step with initial state CH* and final state C* + H* on Rh (100) by harmonic transition-state theory on r2SCAN+rVV10//rev-vdW-DF2 (remark: the same calculation in rev-vdW-DF2 missed its lab check on barriers) -> decadic logarithm of the forward rate coefficient in s⁻¹ at 200 °C 8.0, decadic logarithm of the forward rate coefficient in s⁻¹ at 300 °C 9.0, decadic logarithm of the forward rate coefficient in s⁻¹ at 400 °C 9.6, log10(k_rev/s⁻¹) at 300 °C, per site at unit coverages 5.2
reaction HfCp2N* → HfCpN* + (Cp)* on Hf/N-terminated HfN(100) by harmonic transition-state theory on r2SCAN+rVV10//rev-vdW-DF2 (remark: the same calculation in rev-vdW-DF2 missed its lab check on barriers) -> log10(k_rev/s⁻¹) at 300 °C, per site at unit coverages 9.7
clean TiO₂-terminated tetragonal SrTiO₃(001) surface after substitution of 5.0 O nm⁻² by 2 Cl each, removal of one surface atom as TiCl4(g), 1.21 nm² surface cell by RPBE//r2SCAN+rVV10 (remark: not checked against measurements; a rebuilt layer, which a real surface needn't reach; an upper bound) -> removal energy of the most easily removed site found, with surface species providing any ligands 0.21 eV
orthorhombic HfO₂ (Pbcn, nonpolar) doped with 3.12 cation% Al and 1.56 anion% H, cell and ions relaxed to zero stress, single Hf₃₁AlO₆₃H SQS cell by HSE06 on r2SCAN+rVV10 geometries (remark: not checked against measurements) -> ΔE relative to the polar Pca2_1 phase -6.8 meV per formula unit
the transition state of the gas-phase ligand exchange Mo(CH2CHCH2)4 + BH3 → MoH(CH2CHCH2)3 + BH2CH2CHCH2, singlet path, step 1 of 2 by ωB97X-D3(BJ) -> distance between the Mo and C atoms whose bond is broken in the reaction 2.39 Å, Mayer bond order of the Mo–C bond broken in the reaction 1.17, distance between the B and H atoms whose bond is broken in the reaction 1.23 Å, Mayer bond order of the B–H bond broken in the reaction 0.93, Mo-H internuclear distance for the bond formed in going from reactants to products 3.49 Å, Mayer bond order of the Mo–H bond formed in the reaction 0.00
diffusion of the Si self-interstitial along the coincidence interface of tetragonal MoSi2(110) with two sheets of graphene, near-coincidence match of 4:13 surface cells, in-plane rotation 13.9°, misfit accommodated by straining graphene 2.1% and 1.8% by r2SCAN+rVV10 (remark: the same calculation in r2SCAN missed its lab check; an idealized interface) -> migration barrier in the easiest direction minus the bulk's, plus the segregation energy -3.47 eV
polar orthorhombic Hf₀.₅Zr₀.₅O₂ (No. 29) with 3.12% of the anions replaced by C and 3.12% of the O sites vacant to balance charge, cell and ions relaxed to zero stress, single Hf₁₆Zr₁₆C₂O₆₀ SQS cell by r2SCAN+rVV10 -> effective CN of O 3.4, average bond length l_av of O 2.139 Å
the reaction CH2C(CH)NH* → CH2C(CH)N* + H* on Al/Cu-terminated θ-CuAl2(101) by harmonic transition-state theory on optB88-vdW//rev-vdW-DF2 (remark: the same calculation in rev-vdW-DF2 missed its lab check on barriers) -> log10(k_rev/s⁻¹) at 300 °C, per site at unit coverages 0.0
bulk NiF2 (P42/mnm), etch reaction NiF2(s) + 2 H(Me2amd)(g) → Ni(Me2amd)2(g) + 2 HF(g) (Me2amd = N,N'-dimethylacetamidinate) by r2SCAN+rVV10 -> energy change of the overall reaction per etched atom 2.71 eV
(P, Li) co-doped anatase TiO₂ (3 P_Ti + 1 Li_Ti in 16 f.u.), fully optimized lattice, most stable atomic arrangement found by DFT-LDA (remark: the same calculation in r2SCAN+rVV10 missed its lab check; the rutile cell can't hold a distortion that may lower it; these methods wrongly put other TiO2 phases below rutile) -> total-energy difference (this phase minus rutile) 6.6 meV per formula unit
splitting of surface-bound SiH₃CH₃ into adsorbed SiH₂CH₃ and one hydrogen adatom on the silicon-terminated (10-12) face of TaSi₂ precovered with 17.7 tantalum atoms per square nanometer, surface cell area 1.53 nm² by RPBE//rev-vdW-DF2 (remark: the layer has a lower arrangement that the search missed; further bonds break past the saddle) -> apparent activation energy relative to the gas-phase reactant -1.91 eV, E_TS(covered) − E_TS(clean), both relative to the gas phase -1.91 eV
one C atom on free-standing pristine monolayer h-BN, at the transition state for passing through by r2SCAN+rVV10 (remark: bonds of the sheet break open) -> sheet deformation energy 7.29 eV, magnetic moment from the integrated net spin density 0.00 Bohr magnetons